Computed values

Within PBEsol ΔSCF on r²SCAN+rVV10 geometries, a B atom (in B2H5; bonded to 3 H and B, and to 3 Mo of the surface) of the adsorbed product of the step B2H6 → H* + B2H5* (B2H6 dissociates at its B-H bond) on bare Mo(110) surface (adsorption density 0.89 nm⁻²) (remark: its lab check passed, but had no case like this; the product may have lower forms) is found to have a B 1s BE (vs. EF, one-point calibration to experiment) of 189.76 eV.
A Be-on-Si substitution in 3C-SiC in F-43m, #216 (3C polytype, charge -1, spin 1/2, about C3v symmetry, nucleus: Si with 4 C at 1.88 to 1.89 Å, 4.64 Å from the atom with the most spin, mean of 3 alike) was studied in r²SCAN on HSE06 geometries, where its Voronoi spin population of the atom equals 0.005 electrons.
Within HSE06 ΔSCF, a Si atom (bonded to 2 O at 1.64 to 1.66 Å, 1 C at 1.97 Å and 1 Si at 2.52 Å; 1.3 Å from the defect's centre; 0.8 Å into the amorphous SiO2 from the interface) at an O vacancy with added H (charge -1; 0.8 Å into the amorphous SiO2 from the interface) in a stack of SiO2 film on (11-20)-oriented 4H-SiC (remark: atoms' shifts narrowly missed their lab check; one small model of the interface; its carriers may lie in a trap of the stack's own; the passivant doesn't stay bonded at the defect; the frozen core made Si's shifts 12% too large in test molecules) is found to have a Si 2p chemical shift relative to the same atom in the absence of the defect of -1.26 eV.
a titanium adatom on osmium (0001) was studied in DFT (PBEsol) (remark: the same calculation in r2SCAN+rVV10 missed its lab check on barriers), where its lowest-barrier direction's hop activation energy equals 0.420 eV.